Task: estimate the LDA result for a two-dimensional structure of SnPbSSe (in-plane strain: -1.5%, biaxial).
Answer: strain energy E_s 4.432 meV atom⁻¹ and mean in-plane 2D stress (positive = tensile) -1.112 N/m

Task: estimate the PET-MAD-S 1.6+D3(BJ) (machine-learned potential) result for TiSiO4 (Cmmm, orthorhombic) (-1.5% (001) biaxial strain).
Answer: strain energy E_s 6.130 meV atom⁻¹ and average in-plane stress (σ_xx + σ_yy)/2 (tensile > 0) -7.511 GPa

Task: estimate the PBE result for Y2Sc2AlIn3N8 (P2, monoclinic) (+1.5% axial strain in the [001] direction).
Answer: strain energy E_s 2.356 meV atom⁻¹ and σ_uniaxial (tensile > 0) 3.940 GPa

Q: What does PET-OMAD-S+D3(BJ) (machine-learned potential) give for Ba3TiO5 (I4/mcm, tetragonal) (+1% (110) biaxial strain)?
A: The strain energy E_s is 1.445 meV atom⁻¹ and the average in-plane stress (σ_xx + σ_yy)/2 (tensile > 0) is 1.342 GPa.

Q: What does LDA give for a two-dimensional structure of InNbS3 (in-plane strain: +1.5%, biaxial)?
A: The strain energy E_s is 3.221 meV atom⁻¹ and the mean in-plane 2D stress (positive = tensile) is 1.602 N/m.

Q: What does PET-OMat-S (machine-learned potential) give for a sheet of WMo2Re2S10 (+1.2% biaxial strain in its plane)?
A: The strain energy E_s is 3.920 meV atom⁻¹ and the mean in-plane 2D stress (positive = tensile) is 1.744 N/m.

Q: What does PBEsol give for InAl2N3 (P3m1, trigonal) (+3% axial strain in the [11-20] direction) (remark: doubtful: it includes the strain energy of another functional's geometry)?
A: The strain energy E_s is 10.64 meV atom⁻¹.

Q: What does PET-OMat-S (machine-learned potential) give for Ir3Co (Cmmm, orthorhombic) (+1.5% (001) biaxial strain)?
A: The strain energy E_s is 10.11 meV atom⁻¹ and the average in-plane stress (σ_xx + σ_yy)/2 (tensile > 0) is 7.700 GPa.

Task: estimate the r2SCAN+D4 result for In3GaN4 (Pm, monoclinic) (shear strain of +1.5% between the [001] and [010] directions).
Answer: strain energy E_s 0.648 meV atom⁻¹ and shear stress τ 0.956 GPa

Q: What does CHGNet 0.3.0+D3(BJ) (machine-learned potential) give for t-HfO2 ((110)-plane biaxial strain: +2%, cell clamped out of plane)?
A: The strain energy E_s is 12.75 meV atom⁻¹ and the average in-plane stress (σ_xx + σ_yy)/2 (tensile > 0) is 8.688 GPa.

Task: estimate the MEAM (force field) result for PdNi7 (Pmmm, orthorhombic) (+1.5% (001) biaxial strain).
Answer: strain energy E_s 5.065 meV atom⁻¹ and average in-plane stress (σ_xx + σ_yy)/2 (tensile > 0) 4.660 GPa

Q: What does PET-OMAD-S (machine-learned potential) give for BaPbSn2O6 (P4/mmm, tetragonal) (shear strain of +2.4% between the [110] and [001] directions)?
A: The strain energy E_s is 2.011 meV atom⁻¹ and the shear stress τ is 1.939 GPa.